rhombohedral CoNi [R3̄m, #166], at 9 GPa
functional: r2SCAN-L
net moment: 1.16 μB per atom
experiment: CoNi (Fm-3m) at ambient pressure: saturation moment per atom 1.2 μB (extrapolated to 0 K and infinite field, magnetic induction)

orthorhombic Ta₂MoO₈ [Cmm2, #35], at 15 GPa
functional: PBEsol
volume: 13.0 Å³ per atom

orthorhombic LaSc₂Si₄ [Immm, #71]
functional: MACE-MPA-0 (machine-learned potential)
volume: 19.5 Å³ per atom

tetragonal SrPbW₂O₈ [I4̄, #82]
functional: r2SCAN
volume: 14.9 Å³ per atom

monoclinic C₃H₃BrN₂O₃ [P2₁/m, #11], -1% biaxial strain in the (001) plane
functional: HISS
remark: doubtful
hole mass (harmonic mean over directions): 2.544 m_e

rhombohedral CaZnCdSeO₆ [R3, #146], on the lattice of CaZnCdTeO6
functional: HSE06
remark: doubtful: a control may not isolate what it is meant to, or may not be quite as described
onset of strong absorption (10 per μm): 4.505 eV

orthorhombic KCaNb₂O₆ [Cmmm, #65]
functional: SCAN
density of states within about 0.2 eV of the Fermi level: 0.180 states/eV per atom

TaPt6Sn [P4/mmm]
functional: HSE12s+SOC
density of states within about 0.2 eV of the Fermi level: 0.396 states/eV per atom

V4TiC5 [R-3m], at 1.5 GPa
functional: r2SCAN
change in volume: -0.480 %

monoclinic PbHfSiO₅ [C2/c, #15], -0.75% biaxial strain in the (100) plane
functional: SCAN+rVV10
calculated smallest direct gap: 3.907 eV

rock-salt strontium monoxide [Fm3̄m, #225]
functional: N12
remark: doubtful
bulk modulus: 92 GPa
experiment: bulk modulus 88 GPa (rocksalt, adiabatic)

monoclinic Co₃Ni₄ [C2/m, #12]
functional: LDA
net moment: 1.05 μB per atom